| Compound | Space group | Theory | Remark | Total-energy difference E − E(ordered Pmn21) [meV per atom] |
|---|---|---|---|---|
| InGaP2 | Aem2 | MS2 | doubtful: it includes the strain energy of another functional's geometry | -3.093 |
| Ga3PAs2 | Pmm2 | PET-OMAD-S (machine-learned potential) | - | 0.420 |